TiPt₃ in I4/mmm was studied in DFT (PBEsol), where its mean density of states in a window of roughly ±0.2 eV centred on EF equals 0.608 states/eV per atom and its Fermi velocity averaged over the Fermi surface equals 3.429 10⁵ m/s.

the TiTa₂Nb₂ (100) surface in C2/m (d_slab = 13.4 Å) was studied in DFT (r2SCAN), where its mean density of states in a window of roughly ±0.2 eV centred on EF equals 1.259 states/eV per atom.

Hf2NiC in Cmcm was studied in vdW-DF3-opt2, where its mean density of states in a window of roughly ±0.2 eV centred on EF equals 0.432 states/eV per atom.

Within DFT-LDA, the Ag₅Cu₂ (100) surface in C2/m (d_slab = 9.5 Å) is found to have a mean density of states in a window of roughly ±0.2 eV centred on EF of 0.297 states/eV per atom.

Within DFT (PBEsol), YPt₂Cu₂ in I4/mmm is found to have a mean density of states in a window of roughly ±0.2 eV centred on EF of 0.342 states/eV per atom, a Voigt–Reuss–Hill shear modulus of 36.05 GPa, a Young's modulus E in the Hill approximation of 99.89 GPa, an elastic tensor component C11 of 166.8 GPa, an elastic tensor component C12 of 118.5 GPa and an elastic tensor component C13 of 134.1 GPa.

the Sc₂RuNi (110) surface in P4/mmm (d_slab = 6.7 Å) was studied in DFT (PBEsol), where its mean density of states in a window of roughly ±0.2 eV centred on EF equals 0.885 states/eV per atom.

A (110) film of Sc5NiAg4 (about 9 Å thick (on the ordered crystal's own axes)) was studied in DFT (r2SCAN), where its mean density of states in a window of roughly ±0.2 eV centred on EF equals 0.911 states/eV per atom.

A (001) film of Ti5Ru6As (about 13 Å thick (on the ordered crystal's own axes), with Mn for the outermost Ti) was studied in hybrid DFT (HSE06), where its mean density of states in a window of roughly ±0.2 eV centred on EF equals 0.268 states/eV per atom, its spin polarization P close to the Fermi level equals -5.31 % and its largest local spin magnetic moment μ_spin equals 4.366 Bohr magnetons.

Within mTASK, the ScAuAg (100) surface in P4/nmm (d_slab = 3.5 Å) is found to have a mean density of states in a window of roughly ±0.2 eV centred on EF of 0.724 states/eV per atom.

Zr₂Pd₂Au in Cmcm was studied in DFT (PBEsol), where its mean density of states in a window of roughly ±0.2 eV centred on EF equals 0.671 states/eV per atom, its Voigt–Reuss–Hill shear modulus equals 50.70 GPa, its Young's modulus E in the Hill approximation equals 137.2 GPa, its Voigt-Reuss-Hill Poisson ratio ν_VRH equals 0.353, its polycrystalline longitudinal sound velocity equals 4.500 km s⁻¹ and its vt (polycrystal) equals 2.144 km s⁻¹.

CaCdPb in P6̄2m was studied in DFT (PBEsol), where its mean density of states in a window of roughly ±0.2 eV centred on EF equals 0.203 states/eV per atom.

Within HSE06+D3(BJ), ZrVSnSe₆ in Cm is found to have a mean density of states in a window of roughly ±0.2 eV centred on EF of 0.318 states/eV per atom, a spin polarization P close to the Fermi level of 50.13 % and a largest local spin magnetic moment μ_spin of 1.737 Bohr magnetons.

the full-Heusler MnPd₂Sn (110) surface (d_slab = 4.5 Å) was studied in hybrid DFT (HSE06), where its mean density of states in a window of roughly ±0.2 eV centred on EF equals 0.424 states/eV per atom, its spin polarization P close to the Fermi level equals 3.23 % and its largest local spin magnetic moment μ_spin equals 4.557 Bohr magnetons.

Within OFR2, AmCl₃ in P6₃/m (remark: doubtful) is found to have a mean density of states in a window of roughly ±0.2 eV centred on EF of 1.542 states/eV per atom and a spin polarization P close to the Fermi level of 100 %.

the In₂Sn₇ (101̄0) surface in P3̄1m (d_slab = 19.7 Å) was studied in DFT (r2SCAN) (remark: doubtful: this method may have relaxed the cell to another structure than the given one), where its mean density of states in a window of roughly ±0.2 eV centred on EF equals 0.480 states/eV per atom.

Within hybrid DFT (HSE06), the MgNb₂Ir₃ (110) surface in P4/mmm (d_slab = 4.1 Å) (remark: doubtful) is found to have a mean density of states in a window of roughly ±0.2 eV centred on EF of 0.528 states/eV per atom.

MoIr₅ in C2/m was studied in r²SCAN+D3(BJ)-ATM, where its mean density of states in a window of roughly ±0.2 eV centred on EF equals 0.678 states/eV per atom.

the TiTaMn (100) surface in I4mm (d_slab = 10.6 Å) was studied in BEEF-vdW, where its mean density of states in a window of roughly ±0.2 eV centred on EF equals 0.894 states/eV per atom, its spin polarization P close to the Fermi level equals 12.07 % and its largest local spin magnetic moment μ_spin equals 3.689 Bohr magnetons.

Within DFT (PBEsol), the (010) surface of CaAuZn2 in Cmcm (9.9 Å film) (remark: doubtful) is found to have a mean density of states in a window of roughly ±0.2 eV centred on EF of 0.570 states/eV per atom.

A slab cut parallel to the (100) plane of Pd₄Au₅ (parent-cubic {110} orientation, with a thickness of about 8 Å) was studied in DFT (PBEsol), where its mean density of states in a window of roughly ±0.2 eV centred on EF equals 0.931 states/eV per atom.

Within DFT-LDA, the HfAuAl (112̄0) surface in P6₃/mmc (d_slab = 4.4 Å) is found to have a mean density of states in a window of roughly ±0.2 eV centred on EF of 0.850 states/eV per atom.

The (100) surface of SrRhGe3 in I4mm (4.4 Å film) was studied in MGGAC, where its mean density of states in a window of roughly ±0.2 eV centred on EF equals 0.570 states/eV per atom.

HfNbMn₂ in Fm3̄m was studied in DFT (PBEsol), where its mean density of states in a window of roughly ±0.2 eV centred on EF equals 0.825 states/eV per atom, its Fermi velocity averaged over the Fermi surface equals 3.817 10⁵ m/s, its spin polarization P close to the Fermi level equals -13.79 %, its Voigt–Reuss–Hill shear modulus equals 78.12 GPa, its Young's modulus E in the Hill approximation equals 208.0 GPa and its elastic tensor component C11 equals 381.9 GPa.

The (110) surface of Mg3Zn3Ga2 in Cmcm (7.7 Å film) was studied in DFT (r2SCAN), where its mean density of states in a window of roughly ±0.2 eV centred on EF equals 0.358 states/eV per atom.